Within r2SCAN, a Sn substitutional on Zn in ordered Mg<sub>0.25</sub>Zn<sub>0.75</sub>Se (space group P-43m) (ordered alloy) is found to have a N<sub>unpaired</sub> (q = +2) of 0.0, a N<sub>unpaired</sub> (q = +1) of 1, a N<sub>unpaired</sub> (q = 0) of 0.0 and a local magnetic moment on the Sn atom in charge state +1, within its PAW sphere of 0.17 μB.
Cleavage fracture on (001) planes in NbAs (space group I4<sub>1</sub>md) (NbAs prototype, cleavage through the 1.97 Å interlayer gap, complementary Nb and As terminations) was studied in r2SCAN, where its bonds cut per unit area of the cleavage plane equals 16.7 per nm² and its longitudinal elastic constant normal to the plane equals 238 GPa.